We ran HSE06 (relaxed in HSE06) on fluorine interstitial (F_i) in a-In-Ga-Zn-O with In:Ga:Zn = 2:3:1 (at a site where it rests at charge -1 as a fluoride ion, with F bonded to Ga at 1.98 Å, In at 2.19 Å, Fermi level at the conduction band minimum, against ½F2) (remark: a learned potential made the glass; not checked against measurements; one site in one model) and found that its formation energy (charge -1) is -3.32 eV.

When a neutral hafnium-site vacancy (V$_{\mathrm{Hf}}$) in HfN in No. 225 (rich limits set by the pure elements or spontaneous vacancies, ignoring other compounds) is calculated with PBEsol on r2SCAN geometries (remark: not checked against measurements), the formation energy (Hf-rich) is 1.90 eV and the formation energy (N-rich) is 0.00 eV.

When CCOH adsorbed on Ru(10-15) is calculated with RPBE//rev-vdW-DF2 (remark: the same calculation in rev-vdW-DF2 missed its lab check), the formation energy (against CH4(g), H2O(g) and H2(g)) is 2.79 eV.

When an intact O$_{2}$ molecule in the interstitial space of amorphous In–Ga–Zn oxide (In/Ga/Zn = 1/2/1) (at a site beside a void where it rests at charge 0 as a triplet O2 molecule, with O bonded to no metal, and O bonded to no metal, Fermi level at the conduction band minimum, against O2 gas) is calculated with DD-PBE0 (remark: a learned potential made the glass; not checked against measurements, and a related check on crystals missed; without dispersion; one site in one model), the formation energy (charge 0) is 1.02 eV, the formation energy (charge -1) is -0.21 eV and the formation energy (charge -2) is -1.03 eV.

When F on O's site in amorphous Ga2O3 (at an O site originally bonded to Ga at 1.86 Å, Ga at 1.89 Å, Ga at 1.96 Å, Fermi level at the conduction band minimum, against ½F2 and ½O2) is calculated with HSE06 (remark: a learned potential made the glass; not checked against measurements; one site in one model; includes a lasting rearrangement of the glass), the formation energy (charge -1) is 0.52 eV.

We ran rev-vdW-DF2 on SiClF adsorbed on Si-terminated PtSi(011) (axes b < a < c) (remark: this method missed its lab check) and found that its formation energy (against HF(g), SiH4(g), HCl(g) and H2(g)) is -2.65 eV.

When the CHCH(C)O/Ir(211) adsorption system is calculated with r2SCAN+rVV10//rev-vdW-DF2 (remark: the same calculation in rev-vdW-DF2 missed its lab check), the formation energy (against CH4(g), H2O(g) and H2(g)) is 3.66 eV.

We ran RPBE//rev-vdW-DF2 on Ir(CH3C(O)CHC(CH2)O)(acac)2 adsorbed on Si-terminated IrSi(011) (axes b < a < c) (acac: acetylacetonate) (remark: the same calculation in rev-vdW-DF2 missed its lab check) and found that its formation energy (against Ir(s), CH4(g), H2O(g) and H2(g)) is 21.08 eV.

We ran optB88-vdW//rev-vdW-DF2 on SiH$_{3}$/NiSi(010) (Ni/Si-terminated, axis convention b < a < c) (remark: the same calculation in rev-vdW-DF2 missed its lab check; a pose with a barely broken bond is lower; some starts fell apart, so it may be short-lived) and found that its formation energy (against SiH4(g) and H2(g)) is -0.80 eV.

We ran r2SCAN+rVV10//rev-vdW-DF2 on NCHCHN/NiAl(110) with mixed Al/Ni termination (remark: the same calculation in rev-vdW-DF2 missed its lab check) and found that its formation energy (against NH3(g), CH4(g) and H2(g)) is 3.17 eV.

We ran RPBE//rev-vdW-DF2 on Mo(C$_{6}$H$_{6}$) on the (110) surface of molybdenum precovered with 10.7 oxygen atoms per nm² (1.12 nm² cell) (remark: the same calculation in rev-vdW-DF2 missed its lab check on clean surfaces; the layer has a lower arrangement that the search missed) and found that its formation energy (against Mo(s), CH4(g) and H2(g)) is 7.45 eV.

When AlClI/IrAl(110) with mixed Al/Ir termination is calculated with rev-vdW-DF2 (remark: this method missed its lab check; some starts fell apart, so it may be short-lived), the formation energy (against Al(s), HCl(g), HI(g) and H2(g)) is -4.24 eV.